We ran BEEF-vdW on S substituting for P (9-fold site) in YbRh6P4 (P3) (1 in 12) and found that its electronic density of states near the Fermi level (within about 0.4 eV) is 0.460 states/eV per atom.
We ran r2SCAN on Ba₂TiS₃Se (010) (Immm) (4.9 Å slab) and found that its CBM depth below vacuum is 3.24 eV.
We ran r2SCAN on Li₄Ba₂SrCaP₄ (C2/m) and found that its polycrystalline shear modulus in the Voigt-Reuss-Hill approximation is 33.84 GPa, its VRH-averaged elastic modulus E is 81.29 GPa, its formation energy referenced to the P3̄m1 phases of Li₂BaCaP₂ and Li₂BaSrP₂ is 7.880 meV atom⁻¹, its Poisson's ratio (Voigt–Reuss–Hill average) is 0.201, its longitudinal sound velocity vl (polycrystalline) is 5.229 km s⁻¹ and its transverse acoustic velocity vT in polycrystalline form is 3.198 km s⁻¹.
We ran PBEsol on a neutral vacant O site (VO) (next to 2 Mg and 2 Ti) in magnesium titanate (P1̄) (30-site supercell, all Δμ = 0 relative to the elemental phases) and found that its formation energy E_f is 6.03 eV.
When Y₃Cu₂In₃ (P31m) is calculated with optB88-vdW, the electronic density of states near the Fermi level (within about 0.4 eV) is 0.673 states/eV per atom.
When an atomically thin sheet of scandium oxyiodide (C2/m) (number of layers: 2) is calculated with rVV10, the me* is 1.19 mₑ.
When Te at the Se position (TeSe) in Sc₅Se₄ (I4/m) (site fraction 1/12) is calculated with r2SCAN, the substitutional energy is 0.94 eV.
When a neutral Cu interstitial in CuAsSe (Pnma) (24-atom cell, from the pure elements) is calculated with r2SCAN, the formation energy E_f is 1.33 eV.
When a neutral O interstitial (Oᵢ) in Ba₂WAlO₆ (I4/mmm) (30-atom supercell) is calculated with r2SCAN, the electronic density of states near the Fermi level (within about 0.4 eV) is 0.185 states/eV per atom.
We ran PBEsol on Cu at the Au position (CuAu) in Nb₃Au₂ (I4/mmm) (site fraction 1/10) and found that its substitutional energy is 0.50 eV.
As measured, GaS (P63/mmc) has a band gap of 2.5 eV. When 2H-gallium(II) sulfide is calculated with vdW-DF-C09, the calculated largest spacing between adjacent energy levels near the Fermi level is 1.624 eV and the calculated HOMO-LUMO gap is 1.624 eV.
We ran TASK on Ag at the Sc position (AgSc) in wolframite-type scandium niobate (site fraction 1/4) and found that its total spin magnetic moment of the cell is 2 μB and its largest on-site spin moment is 0.770 μB.
We ran HSE06+D3(BJ) on Cl at the S position (ClS) (site 4 of 5) in Hf₂Sn₂S₅Se₃ (P3m1) (site fraction 1/15) (remark: doubtful) and found that its calculated largest spacing between adjacent energy levels near the Fermi level is 0.967 eV.
When a neutral vacant Al site (VAl) (next to 9 Al and 2 Co) in FeCoAl₁₂ (Amm2) (28-site supercell, all Δμ = 0 relative to the elemental phases) is calculated with r2SCAN, the formation energy E_f is 0.74 eV.
We ran SOGGA on ZrTi₂N₄ (Cmcm) and found that its calculated electronic band gap is 0.00 eV.
We ran PBEsol on Pt substituting for Rh in MgRh2In (Fm-3m) (1 in 16) and found that its substitutional energy is -0.47 eV.
When Sc substituting for Au in B11 TiAu (P4/nmm) (1 in 16) is calculated with PET-OMAD-S (machine-learned potential), the substitutional energy is 0.88 eV.
When KHg₂AlS₄ (001) (I222) (12.7 Å slab) is calculated with HSEsol+SOC, the calculated electronic band gap is 2.90 eV.
We ran LAK on Cu2HgSnSe2S2 (Fmm2) (remark: doubtful: it includes the strain energy of another functional's geometry) and found that its formation energy referenced to the I4̄2m phases of Cu₂HgSnSe₄ and Cu₂HgSnS₄ is 6.489 meV atom⁻¹.
When Sr₄HgPb₂ (112̄0) (R3̄m) (8.5 Å slab) is calculated with PET-MAD-S 1.6 (machine-learned potential), the surface energy γ is 0.60 J m-2.
We ran HSE06 on Sc₆Zn₂CS (C2/m) and found that its bulk modulus B is 79 GPa.
When Mo₂Ru₃Ni (P6̄m2) is calculated with optPBE-vdW (remark: doubtful: it includes the strain energy of another functional's geometry), the E_f is 0.11 eV per atom.
We ran r2SCAN+D3(BJ) on Na₂PtI₆ (R3̄) and found that its calculated direct band gap is 1.511 eV.
When a neutral Sn antisite on the Pt site (SnPt) (5-fold site) in Ba₂Pt₃AgSn₄ (P4̄m2) (30-atom supercell) is calculated with mBEEF, the electronic density of states near the Fermi level (within about 0.4 eV) is 0.473 states/eV per atom.
We ran PBEsol on the (110) surface of HfTi3Cu2 (P4mm) (6.3 Å film) and found that its work function φ is 3.99 eV.
We ran HSE06 on a (100) film of AgCu4Al2 (about 8 Å thick (on the ordered crystal's own axes)) and found that its electronic density of states near the Fermi level (within about 0.2 eV) is 0.318 states/eV per atom.
We ran PBEsol on a neutral Zn antisite on the Al site (ZnAl) in Zn₂InAl₃O₈ (R3̄m) (28-site supercell, all Δμ = 0 relative to the elemental phases) and found that its formation energy E_f is 5.77 eV.
We ran HSE06 on the (001) surface of La2Pd2Au3 (C2/m) (20.1 Å film) (remark: doubtful: it includes the strain energy of another functional's geometry) and found that its surface energy γ is 1.10 J m-2.
When Cs₂ZnPo₂ (C2/c) is calculated with HSE06, the calculated largest spacing between adjacent energy levels near the Fermi level is 2.044 eV and the calculated HOMO-LUMO gap is 2.044 eV.
We ran r2SCAN on VGaO₃ (110) (Cmcm) (9.0 Å slab) (remark: not the ground state; doubtful: the cell's symmetry or starting geometry may have kept it from a lower structure) and found that its surface energy γ is 1.81 J m-2.
When P2-type sodium cobalt oxide is calculated with HSE06, the crystallographic density Dx is 5.085 g/cm3, the average distance from each atom to its closest neighbor is 2.024 Å and the mean bond length at the Na site for 2-fold coordination is 2.326 Å.
We ran r2SCAN on Ru2CuO6 (P42/mnm) and found that its mean atomic volume is 10.2 Å3/atom.